DFT results

[r2SCAN on HSE06 geometries] 4H-SiC in P63mc, no. 186, (F_i–V_Si) defect complex, 4H polytype, charge -2, spin 1/2, on the quasi-cubic site of Si, about Cs symmetry, nucleus: Si with 4 C at 1.83 to 1.90 Å, 1.83 Å from the atom with the most spin: local spin population from Voronoi analysis = 0.012 electrons
[HSE06] monoclinic HfO2 in P21/c, no. 14, Fe_i, charge -1, spin 1/2, about C1 symmetry, nucleus: Hf with 7 O at 2.10 to 2.26 Å and 1 Fe at 2.70 Å, 2.7 Å from the atom with the most spin: local spin population from Voronoi analysis = -0.091 electrons, s-orbital spin population in the atom's PAW sphere = -0.001 electrons, p-projected spin magnetization within the atom's PAW sphere = -0.002 electrons, atomic d spin population ρd (PAW sphere) = -0.080 electrons